Calculated properties

HSE run on Zr4AlC3 (No. 194) finished: electronic density of states near the Fermi level (within about 0.4 eV) = 0.197 states/eV per atom
r2SCAN+D3(BJ) run on Pt3S3TeSe2 (No. 8) finished: electronic density of states near the Fermi level (within about 0.4 eV) = 0.163 states/eV per atom, isotropic shear modulus μ (Hill approximation) = 32.02 GPa, polycrystalline Young's modulus (Hill) = 78.14 GPa, alloy formation enthalpy from the Cm parent compounds PtSSe and PtSTe = -0.331 meV/atom, Poisson's ratio (Hill) = 0.220, v_L (polycrystal) = 3.229 km s⁻¹
r²SCAN run on Ni6TiSiGe3 (No. 187) finished: electronic density of states near the Fermi level (within about 0.4 eV) = 0.563 states/eV per atom, alloy formation enthalpy from the P-6m2 parent compounds Ni6TiGe4 and Ni6TiSi4 = -18.12 meV/atom
r2SCAN+D3(BJ)-ATM run on HfTi5C3 (No. 12), neutral V_Ti center (site 3 of 4), simulation box of 36 atoms finished: electronic density of states near the Fermi level (within about 0.4 eV) = 0.643 states/eV per atom
r2SCAN+D3(BJ) run on TaNbW2S8 (No. 187), neutral V_W center, simulation box of 48 atoms finished: electronic density of states near the Fermi level (within about 0.4 eV) = 0.474 states/eV per atom
DFT-LDA run on IrRh2Al4 (Cmmm) finished: electronic density of states near the Fermi level (within about 0.4 eV) = 0.364 states/eV per atom
GGA-PBEsol run on CdPd3O4 (No. 223), neutral Cd_i center, simulation box of 32 atoms finished: electronic density of states near the Fermi level (within about 0.4 eV) = 0.252 states/eV per atom
r²SCAN run on In2AlAs3 (No. 164), neutral Al_As center (next to 6 In), simulation box of 24 atoms (remark: doubtful) finished: electronic density of states near the Fermi level (within about 0.4 eV) = 0.392 states/eV per atom